{"compound": "WC", "space_group": "P-6m2", "system": "O hopping between interstitial positions, H2O/H2 atmosphere with 1 bar of each gas, along the fastest direction [001], extrapolated from the dilute regime assuming no compound forms", "method": "RPBE + harmonic transition-state theory on rescaled r2SCAN geometries and vibrations", "remark": "not checked against measurements; a lower path may have been missed", "log₁₀ of the permeability Φ (atoms m⁻¹ s⁻¹) at 100 °C": -80.0, "log₁₀ of the permeability Φ (atoms m⁻¹ s⁻¹) at 400 °C": -35.1, "log₁₀ of the permeability Φ (atoms m⁻¹ s⁻¹) at 800 °C": -14.2}
{"compound": "the (501)[010] symmetric tilt grain boundary in C11b WSi2", "method": "LAK + Landauer transport", "remark": "the same calculation in r2SCAN missed its lab check on pure metals' clean boundaries; sensitive to the cell, as the crystal has few channels", "area-specific resistance [fΩ m²]": 8.69, "mean electron reflection probability [%]": 52.6, "Landauer conductance per unit area [×10¹⁵ S/m²]": 0.06055}
{"compound": "low quartz (SiO2)", "system": "Ir substituting for Si, charge 0, spin 3/2, about C1 symmetry, nucleus: O with 1 Si at 1.62 Å and 1 Ir at 1.86 Å, 1.86 Å from the atom with the most spin, mean of 2 alike", "method": "DD-PBE0 on HSE06 geometries", "isotropic hyperfine parameter a for ¹⁷O [MHz]": -8.76, "axial component of the ¹⁷O hyperfine tensor, (A∥ − A_iso)/2 [MHz]": -7.23, "CQ(¹⁷O) [MHz]": -4.96, "atomic spin population (Voronoi partitioning) [electrons]": 0.218}
{"compound": "H-terminated Si0.5Ge0.5(100)-(2×1) (one H per dimer atom)", "system": "band of the bend of SiH bonded to three Ge (2 modes per cell) at the reacting site before the step Si-H* + HfCl4 → Si-HfCl3* + HCl, A_cell = 1.2 nm²", "method": "DFT-PBEsol", "remark": "one random arrangement of the alloy", "mean harmonic wavenumber weighted by IR intensity [cm^-1]": 573}
{"compound": "AlNi", "space_group": "Pm-3m", "system": "O–O complex, with each O sitting off-centre in its own Ni vacancy,, CsCl-type, 108-site supercell, O–O distance 2.52 Å, lattice-site separation 4.05 Å, 2 common host neighbors, each O coordinated by 4 Al and 1 Ni", "method": "DFT-r2SCAN", "excess relaxation volume of the pair over the two separated defects combined [Å³]": 0.8, "maximum displacement d_max of the host atoms [Å]": 0.33, "QTAIM atomic charge q(O) [e]": -1.68, "shortest oxygen-aluminum distance [Å]": 1.90, "offset Δr(O) from the lattice site [Å]": 1.23}
{"compound": "wurtzite-type AlN with yttrium substituted on 33.3% of the cation sites", "system": "(0001) film, +1% biaxial strain, one Al32Y16N48 SQS", "method": "DFT (LDA)", "remark": "not checked against measurements", "a-axis lattice constant [Å]": 3.358, "c lattice parameter [Å]": 5.048}
{"compound": "gas-phase dissociation MgMe(OH)⁺ → MgMe + OH⁺", "method": "ωB97M-V//ωB97X-D3(BJ)", "remark": "not checked against measurements", "dissociation energy at 0 K [eV]": 8.71}
{"compound": "Si–O bond-breaking reaction in the etching of SiO2 by aqueous HF2⁻ with NH4⁺, modeled by the SiF3-OSi(OH)3 cluster", "system": "microsolvated by 3 additional H2O, c(preassociated etchant) = 1 mol/L, associative path", "method": "ωB97M-V/SMD//B3LYP-D4", "remark": "this method missed its lab check", "largest free energy barrier at 25 °C measured from the reactants or any preceding minimum [kJ mol⁻¹]": 16.8, "log₁₀(k_TST/s⁻¹) per bond (25 °C, [preassociated etchant] = 1 M)": 9.9}
{"compound": "gaseous ReI4⁺", "system": "triplet, cation of: rhenium tetraiodide", "method": "PBE0-D3(BJ)//ωB97X-D3(BJ)", "remark": "the singlet is spin-contaminated, so the true gap is probably about twice this", "relative electronic energy of the singlet (triplet = 0) [eV]": 0.25}
{"compound": "InAuLi2", "space_group": "F-43m", "method": "DFT-PBEsol", "remark": "not checked against measurements", "(ħω_p)² [eV²]": 55.9}
{"compound": "rutile polymorph of TiO2", "system": "(101) film clamped to the lattice of SnO2, space group Pc", "method": "DD-PBE0 on r2SCAN+rVV10 geometries", "remark": "not checked against measurements", "calculated bandgap [eV]": 3.43}
{"compound": "an adatom of Zr on free-standing monolayer 2H-WS2", "method": "DFT-HSE06", "remark": "the same atoms are lower as another defect; not checked against measurements", "binding energy of the free neutral atom to the sheet (positive if bound) [eV]": 1.82}